DFT results

According to HSE06, the (110) face of Hf$_4$NiGe$_4$ (C2/m, no. 12) (slab thickness = 6.9 Å) has a calculated energy gap of 0.00 eV.
At the PBEsol level, CaNbSn (I4/mmm) shows a calculated energy gap of 0.00 eV.
According to HSE06, the (11-20) surface of Cd5SSeTe3 (R3m) (6.7 Å film) has a calculated energy gap of 2.28 eV.
According to HSE06, the (010) face of V$_3$Mo (Cmcm, no. 63) (slab thickness = 16.8 Å) has a calculated energy gap of 0.00 eV.
According to HLE16, Hg$_2$Mg$_5$CdTe$_8$ (Pm, no. 6) has a calculated energy gap of 1.32 eV.
According to HSEsol, the (010) face of ErSeO$_3$Cl (Pnma, no. 62) (slab thickness = 3.5 Å) (remark: doubtful) has a calculated energy gap of 4.88 eV.
At the rSCAN level, RbSc$_2$F$_7$ (Cmmm, no. 65) shows a calculated energy gap of 6.42 eV.
According to HISS, a (100) surface slab of Ti$_6$RuFe (~11 Å slab cut parallel to the {110} planes of the tetragonal parent structure) has a calculated energy gap of 0.00 eV.
According to r2SCAN, TiSi$_2$C$_3$ (P3m1, no. 156) has a calculated energy gap of 1.48 eV.
At the HSE06 level, Rb2YScS4 (P-3m1) shows a calculated energy gap of 3.07 eV.
According to HSE06, CsKTl$_2$Se$_4$ (I422, no. 97) has a calculated energy gap of 2.03 eV.
According to HSE06, the (110) surface of MgLa2Al (Fm-3m) (13.5 Å film) has a calculated energy gap of 0.00 eV.
According to HSE03+SOC, the (001) surface of perovskite YGaO3 (Pnma) (10.5 Å film) has a calculated energy gap of 4.12 eV.
At the optB88-vdW level, Ag$_8$Cu (P$\bar{1}$, no. 2) shows a calculated energy gap of 0.00 eV.
At the HSE06 level, the (100) face of Cs$_2$N$_3$Br (P4/mbm, no. 127) (slab thickness = 9.4 Å) shows a calculated energy gap of 4.78 eV.
At the vdW-DF3-opt2 level, a (010) surface slab of BeZnS$_2$ (thickness ≈ 7 Å, indexed as {110} in the underlying cubic cell, Se substituted for the outermost S) shows a calculated energy gap of 2.75 eV.
At the HSE06 level, the (010) face of GaAl$_4$P$_2$Sb$_3$ (Cm, no. 8) (slab thickness = 6.2 Å) shows a calculated energy gap of 0.71 eV.
According to optB86b-vdW, a (100) film of HfVGa (about 9 Å thick (on the ordered crystal's own axes)) has a calculated energy gap of 0.00 eV.
According to HISS, the (110) face of TiTa$_2$Se$_4$ (C2/m, no. 12) (slab thickness = 13.1 Å) (remark: doubtful) has a calculated energy gap of 0.61 eV.
According to HSE06, Fe3Al4 (I4/mmm) has a calculated energy gap of 0.00 eV.
According to HSE06, Ca$_6$SnSiO$_2$ (Fm$\bar{3}$m, no. 225) has a calculated energy gap of 0.44 eV.
According to r2SCAN, the (11$\bar{2}$0) face of AgCu (R$\bar{3}$m, no. 166) (slab thickness = 5.5 Å) has a calculated energy gap of 0.00 eV.
At the HSE06 level, the (100) face of SrAuP (Immm, no. 71) (slab thickness = 8.6 Å) shows a calculated energy gap of 0.77 eV.
At the BEEF-vdW level, Hf$_{10}$Ga$_6$N (P$\bar{3}$1m, no. 162) shows a calculated energy gap of 0.00 eV.
At the SCAN0 level, Cs$_2$BaHg$_2$S$_4$ (C2/m, no. 12) shows a calculated energy gap of 3.08 eV.
According to HSE12s, the (101) face of Fe$_2$PtPdNi$_2$ (P4/mmm, no. 123) (slab thickness = 5.1 Å) has a calculated energy gap of 0.00 eV.
At the HSE06 level, the (001) face of Hf$_2$CrN$_3$ (Immm, no. 71) (slab thickness = 4.6 Å) shows a calculated energy gap of 0.00 eV.
According to HSE06, Nb3MoAl4 (I4mm) has a calculated energy gap of 0.00 eV.
At the PBEsol level, Mg$_6$Y$_2$Zr (P6/mmm, no. 191) shows a calculated energy gap of 0.00 eV.
At the PBEsol level, the (001) surface of ScBN2 (C2/m) (14.6 Å film) shows a calculated energy gap of 0.00 eV.
According to HSE06, the (110) face of BaScAgS$_2$Se (Cmcm, no. 63) (slab thickness = 11.5 Å) has a calculated energy gap of 2.43 eV.
According to HSE06, Hf$_2$IrPd (C2/m, no. 12) has a calculated energy gap of 0.00 eV.